formula	symmetry	functional	formation enthalpy [eV atom⁻¹]
K2OsBr6	I4/mmm	r2SCAN+rVV10	-1.04